DFT results

[HSE06 ΔSCF on r²SCAN+rVV10 geometries] hydroxylated m-HfO₂(1̄11) with 2.3 terminal OH, 2.3 bridging OH and 2.3 H₂O per nm², surface Hf atom (bonded to 6 O, and to Cl of the adsorbate; 1.9 Å below the adsorbate-free surface's top heavy atom; one of 2 alike) beside reacted Si2Cl6 (split into Cl4Si2 (on O) and 2 × Cl (on Hf)), adsorption density 0.76 nm⁻² (remark: its lab check passed, but had no case like this; other products may be lower; less sure for a transition metal in a compound): Hf 4f7/2 core-level shift with respect to the substrate line = 0.09 eV